Calculated properties

At the r2SCAN + harmonic transition-state theory level, interstitial F (F_i) diffusion in TiN [#225] (under 1 bar each of HF and H2, as if the solution stayed dilute and no compound formed) (remark: not checked against measurements) shows a log10 of the permeability in atoms/(m s) (100 °C) of -66.6, a log10 of the permeability in atoms/(m s) (400 °C) of -29.0 and a log10 of the permeability in atoms/(m s) (800 °C) of -11.4.
At the RPBE + harmonic transition-state theory on rescaled r2SCAN geometries and vibrations level, Ar migration by the interstitial mechanism in Mo [Im-3m] (under 1 bar of Ar, as if the solution stayed dilute and no compound formed) (remark: not checked against measurements) shows a log10 of the permeability in atoms/(m s) (100 °C) of -161.6, a log10 of the permeability in atoms/(m s) (400 °C) of -82.9 and a log10 of the permeability in atoms/(m s) (800 °C) of -46.3.
According to RPBE + harmonic transition-state theory on rescaled r2SCAN geometries and vibrations, interstitial B (B_i) diffusion in OsAl [#221] (under 1 bar each of B2H6 and H2, as if the solution stayed dilute and no compound formed) (remark: not checked against measurements; beyond the dilute limit, so only a formal value) has a log10 of the permeability in atoms/(m s) (400 °C) of 9.0 and a log10 of the permeability in atoms/(m s) (800 °C) of 16.3.
According to PBEsol + harmonic transition-state theory on rescaled r2SCAN geometries and vibrations, interstitial F (F_i) diffusion in NiAl [#221] (under 1 bar each of HF and H2, as if the solution stayed dilute and no compound formed) (remark: not checked against measurements) has a log10 of the permeability in atoms/(m s) (100 °C) of -25.5, a log10 of the permeability in atoms/(m s) (400 °C) of -6.1 and a log10 of the permeability in atoms/(m s) (800 °C) of 3.0.
According to r2SCAN + harmonic transition-state theory, interstitial O (O_i) diffusion in Ti5Si3 [#193] (in the fastest direction, along [001], under 1 bar each of H2O and H2, as if the solution stayed dilute and no compound formed) (remark: not checked against measurements; beyond the dilute limit, so only a formal value) has a log10 of the permeability in atoms/(m s) (100 °C) of 30.7, a log10 of the permeability in atoms/(m s) (400 °C) of 25.8 and a log10 of the permeability in atoms/(m s) (800 °C) of 23.6.
At the RPBE + harmonic transition-state theory on rescaled r2SCAN geometries and vibrations level, interstitial F (F_i) diffusion in TaN [#189] (on the way F takes a site of N and pushes that atom out, in the fastest direction, along [001], under 1 bar of F2, as if the solution stayed dilute and no compound formed) (remark: not checked against measurements; a lower path may have been missed; beyond the dilute limit, so only a formal value) shows a log10 of the permeability in atoms/(m s) (100 °C) of -32.6.
According to r2SCAN+rVV10 + harmonic transition-state theory on rescaled r2SCAN geometries and vibrations, F migration by the interstitial mechanism in Al3Sc [Pm-3m] (under 1 bar each of HF and H2, as if the solution stayed dilute and no compound formed) (remark: not checked against measurements) has a log10 of the permeability in atoms/(m s) (100 °C) of 2.0, a log10 of the permeability in atoms/(m s) (400 °C) of 9.3 and a log10 of the permeability in atoms/(m s) (800 °C) of 12.7.
At the r2SCAN+rVV10 + harmonic transition-state theory on rescaled r2SCAN geometries and vibrations level, F migration by the interstitial mechanism in RhAl [Pm-3m] (under 1 bar of F2, as if the solution stayed dilute and no compound formed) (remark: not checked against measurements) shows a log10 of the permeability in atoms/(m s) (100 °C) of -1.9, a log10 of the permeability in atoms/(m s) (400 °C) of 7.1 and a log10 of the permeability in atoms/(m s) (800 °C) of 11.3.
At the PBEsol + harmonic transition-state theory on rescaled r2SCAN geometries and vibrations level, interstitial O (O_i) diffusion in Ru2Al3 [#139] (in the fastest direction, within the (001) plane, under 1 bar each of H2O and H2, as if the solution stayed dilute and no compound formed) (remark: not checked against measurements) shows a log10 of the permeability in atoms/(m s) (100 °C) of -1.0, a log10 of the permeability in atoms/(m s) (400 °C) of 8.6 and a log10 of the permeability in atoms/(m s) (800 °C) of 13.2.
At the r2SCAN+rVV10 + harmonic transition-state theory on rescaled r2SCAN geometries and vibrations level, interstitial S (S_i) diffusion in Rh [#225] (under 1 bar of S2, as if the solution stayed dilute and no compound formed) (remark: not checked against measurements; the small cell strains the saddle, raising its energy) shows a log10 of the permeability in atoms/(m s) (100 °C) of -25.3, a log10 of the permeability in atoms/(m s) (400 °C) of -6.3 and a log10 of the permeability in atoms/(m s) (800 °C) of 2.5.
According to RPBE + harmonic transition-state theory on rescaled r2SCAN geometries and vibrations, O migration by the interstitial mechanism in RhSi [Pnma] (in the fastest direction, along [010], under 1 bar each of H2O and H2, as if the solution stayed dilute and no compound formed) (remark: not checked against measurements; rough, as the barrier is comparable to kT) has a log10 of the permeability in atoms/(m s) (100 °C) of -20.0, a log10 of the permeability in atoms/(m s) (400 °C) of -2.1 and a log10 of the permeability in atoms/(m s) (800 °C) of 6.3.
At the r2SCAN + harmonic transition-state theory level, F migration by the interstitial mechanism in PtAl2 [Fm-3m] (under 1 bar of F2, as if the solution stayed dilute and no compound formed) (remark: not checked against measurements; a lower, broken-up form of the interstitial isn't counted; one hop wasn't confirmed by a DFT saddle, so a barrier may be higher; in at least one functional the barrier is too small to resolve; beyond the dilute limit, so only a formal value) shows a log10 of the permeability in atoms/(m s) (100 °C) of 38.4, a log10 of the permeability in atoms/(m s) (400 °C) of 29.4 and a log10 of the permeability in atoms/(m s) (800 °C) of 25.3.
According to PBEsol + harmonic transition-state theory on rescaled RPBE geometries and vibrations, interstitial C (C_i) diffusion in Ni [#225] (ferromagnetic, under 1 bar each of CH4 and H2, as if the solution stayed dilute and no compound formed) (remark: the same calculation in RPBE missed its lab check on diffusivities) has a log10 of the permeability in atoms/(m s) (100 °C) of -15.7 and a log10 of the permeability in atoms/(m s) (400 °C) of 4.1.
At the r2SCAN + harmonic transition-state theory level, interstitial B (B_i) diffusion in TiAl [#123] (in the fastest direction, along [001], under 1 bar each of B2H6 and H2, as if the solution stayed dilute and no compound formed) (remark: not checked against measurements; run without spin, though r2SCAN would give the crystal moments; beyond the dilute limit, so only a formal value) shows a log10 of the permeability in atoms/(m s) (100 °C) of -2.0, a log10 of the permeability in atoms/(m s) (400 °C) of 11.5 and a log10 of the permeability in atoms/(m s) (800 °C) of 17.9.
According to r2SCAN+rVV10 + harmonic transition-state theory on rescaled r2SCAN geometries and vibrations, interstitial H (H_i) diffusion in Ag [#225] (no tunneling, under 1 bar of H2, as if the solution stayed dilute and no compound formed) (remark: the same calculation in r2SCAN missed its lab check on activation energies) has a log10 of the permeability in atoms/(m s) (100 °C) of 8.0, a log10 of the permeability in atoms/(m s) (400 °C) of 13.1 and a log10 of the permeability in atoms/(m s) (800 °C) of 15.5.
At the r2SCAN + harmonic transition-state theory level, interstitial F (F_i) diffusion in IrAl [#221] (under 1 bar each of HF and H2, as if the solution stayed dilute and no compound formed) (remark: not checked against measurements; the real crystal is probably full of vacancies, unlike this ideal one) shows a log10 of the permeability in atoms/(m s) (100 °C) of -52.6, a log10 of the permeability in atoms/(m s) (400 °C) of -21.2 and a log10 of the permeability in atoms/(m s) (800 °C) of -6.6.
At the r2SCAN + harmonic transition-state theory level, interstitial S (S_i) diffusion in W [#229] (under 1 bar of S2, as if the solution stayed dilute and no compound formed) (remark: not checked against measurements; the barrier differs much at the rougher settings that chose the path) shows a log10 of the permeability in atoms/(m s) (100 °C) of -60.7, a log10 of the permeability in atoms/(m s) (400 °C) of -26.1 and a log10 of the permeability in atoms/(m s) (800 °C) of -10.0.
According to r2SCAN + harmonic transition-state theory on rescaled RPBE geometries and vibrations, interstitial O (O_i) diffusion in Co [#194] (ferromagnetic, in the fastest direction, nearly isotropic, under 1 bar of O2, as if the solution stayed dilute and no compound formed) (remark: the same calculation in RPBE missed its lab check on diffusivities; this functional tends to overestimate metals' moments) has a log10 of the permeability in atoms/(m s) (400 °C) of 13.4 and a log10 of the permeability in atoms/(m s) (800 °C) of 15.2.
According to PBEsol + harmonic transition-state theory on rescaled r2SCAN geometries and vibrations, C migration by the interstitial mechanism in Cu [Fm-3m] (under 1 bar each of CH4 and H2, as if the solution stayed dilute and no compound formed) (remark: the same calculation in r2SCAN missed its lab check on diffusivities) has a log10 of the permeability in atoms/(m s) (100 °C) of -35.5, a log10 of the permeability in atoms/(m s) (400 °C) of -7.0 and a log10 of the permeability in atoms/(m s) (800 °C) of 6.5.
At the PBEsol + harmonic transition-state theory on rescaled r2SCAN geometries and vibrations level, interstitial N (N_i) diffusion in NiSi [#62] (in the fastest direction, along [100], under 1 bar of N2, as if the solution stayed dilute and no compound formed) (remark: not checked against measurements; one hop wasn't confirmed by a DFT saddle, so a barrier may be higher; reaching this path from the most stable site may cost more) shows a log10 of the permeability in atoms/(m s) (100 °C) of -17.1, a log10 of the permeability in atoms/(m s) (400 °C) of -1.8 and a log10 of the permeability in atoms/(m s) (800 °C) of 5.4.
According to RPBE + harmonic transition-state theory on rescaled r2SCAN geometries and vibrations, interstitial O (O_i) diffusion in TiAl3 [#139] (in the fastest direction, nearly isotropic, under 1 bar each of H2O and H2, as if the solution stayed dilute and no compound formed) (remark: not checked against measurements) has a log10 of the permeability in atoms/(m s) (100 °C) of 10.6, a log10 of the permeability in atoms/(m s) (400 °C) of 15.0 and a log10 of the permeability in atoms/(m s) (800 °C) of 17.3.
At the RPBE + harmonic transition-state theory on rescaled r2SCAN geometries and vibrations level, interstitial F (F_i) diffusion in Ta2N [#162] (in the fastest direction, within the (001) plane, under 1 bar of F2, as if the solution stayed dilute and no compound formed) (remark: not checked against measurements; reaching this path from the most stable site may cost more) shows a log10 of the permeability in atoms/(m s) (100 °C) of 2.2, a log10 of the permeability in atoms/(m s) (400 °C) of 9.0 and a log10 of the permeability in atoms/(m s) (800 °C) of 12.3.
At the r2SCAN+rVV10 + harmonic transition-state theory on rescaled r2SCAN geometries and vibrations level, interstitial F (F_i) diffusion in ScAl [#221] (under 1 bar of F2, as if the solution stayed dilute and no compound formed) (remark: not checked against measurements; beyond the dilute limit, so only a formal value) shows a log10 of the permeability in atoms/(m s) (100 °C) of 46.7, a log10 of the permeability in atoms/(m s) (400 °C) of 34.1 and a log10 of the permeability in atoms/(m s) (800 °C) of 28.3.
At the r2SCAN + harmonic transition-state theory level, interstitial H (H_i) diffusion in Nb2N [#162] (no tunneling, in the fastest direction, within the (001) plane, under 1 bar of H2, as if the solution stayed dilute and no compound formed) (remark: not checked against measurements; reaching this path from the most stable site may cost more) shows a log10 of the permeability in atoms/(m s) (100 °C) of 11.8, a log10 of the permeability in atoms/(m s) (400 °C) of 14.9 and a log10 of the permeability in atoms/(m s) (800 °C) of 16.4.
According to r2SCAN + harmonic transition-state theory, interstitial H (H_i) diffusion in TiB2 [#191] (no tunneling, in the fastest direction, within the (001) plane, under 1 bar of H2, as if the solution stayed dilute and no compound formed) (remark: not checked against measurements) has a log10 of the permeability in atoms/(m s) (100 °C) of -10.1, a log10 of the permeability in atoms/(m s) (400 °C) of 2.7 and a log10 of the permeability in atoms/(m s) (800 °C) of 8.6.
According to r2SCAN + harmonic transition-state theory, interstitial Cl (Cl_i) diffusion in Pt [#225] (under 1 bar of Cl2, as if the solution stayed dilute and no compound formed) (remark: not checked against measurements; run without spin, though r2SCAN would give the crystal moments; the small cell strains the interstitial, raising its energy; the small cell strains the saddle, raising its energy) has a log10 of the permeability in atoms/(m s) (100 °C) of -67.4, a log10 of the permeability in atoms/(m s) (400 °C) of -29.5 and a log10 of the permeability in atoms/(m s) (800 °C) of -11.8.
At the r2SCAN + harmonic transition-state theory level, interstitial Cl (Cl_i) diffusion in AuAl2 [#225] (under 1 bar each of HCl and H2, as if the solution stayed dilute and no compound formed) (remark: not checked against measurements; the barrier differs much at the rougher settings that chose the path; reaching this path from the most stable site may cost more) shows a log10 of the permeability in atoms/(m s) (100 °C) of -30.4, a log10 of the permeability in atoms/(m s) (400 °C) of -9.0 and a log10 of the permeability in atoms/(m s) (800 °C) of 0.9.
At the RPBE + harmonic transition-state theory on rescaled r2SCAN geometries and vibrations level, F migration by the interstitial mechanism in Ti2N [P42/mnm] (in the fastest direction, along [001], under 1 bar each of HF and H2, as if the solution stayed dilute and no compound formed) (remark: not checked against measurements) shows a log10 of the permeability in atoms/(m s) (100 °C) of 7.6, a log10 of the permeability in atoms/(m s) (400 °C) of 11.9 and a log10 of the permeability in atoms/(m s) (800 °C) of 14.0.
At the r2SCAN + harmonic transition-state theory level, N migration by the interstitial mechanism in Zr [P63/mmc] (in the fastest direction, nearly isotropic, under 1 bar of N2, as if the solution stayed dilute and no compound formed) (remark: this method missed its lab check on diffusivities; beyond the dilute limit, so only a formal value) shows a log10 of the permeability in atoms/(m s) (100 °C) of 41.2, a log10 of the permeability in atoms/(m s) (400 °C) of 31.0 and a log10 of the permeability in atoms/(m s) (800 °C) of 26.3.
According to PBEsol + harmonic transition-state theory on rescaled r2SCAN geometries and vibrations, H migration by the interstitial mechanism in Au [Fm-3m] (no tunneling, under 1 bar of H2, as if the solution stayed dilute and no compound formed) (remark: the same calculation in r2SCAN missed its lab check on activation energies) has a log10 of the permeability in atoms/(m s) (100 °C) of 8.8, a log10 of the permeability in atoms/(m s) (400 °C) of 13.5 and a log10 of the permeability in atoms/(m s) (800 °C) of 15.8.
At the r2SCAN + harmonic transition-state theory level, interstitial F (F_i) diffusion in TiSi [#62] (in the fastest direction, along [010], under 1 bar of F2, as if the solution stayed dilute and no compound formed) (remark: not checked against measurements) shows a log10 of the permeability in atoms/(m s) (800 °C) of 16.6.
According to PBEsol + harmonic transition-state theory on rescaled r2SCAN geometries and vibrations, interstitial F (F_i) diffusion in WN [#221] (at rest F takes a site of N and pushes that atom out, under 1 bar each of HF and H2, as if the solution stayed dilute and no compound formed) (remark: not checked against measurements; the lowest interstitial has a host atom off its site, which may take a high barrier to reach; in the undisturbed crystal it would dissolve less, bind to vacancies much more strongly and perhaps move faster; a lower path may have been missed; reaching this path from the most stable site may cost more) has a log10 of the permeability in atoms/(m s) (100 °C) of -69.5, a log10 of the permeability in atoms/(m s) (400 °C) of -30.7 and a log10 of the permeability in atoms/(m s) (800 °C) of -12.7.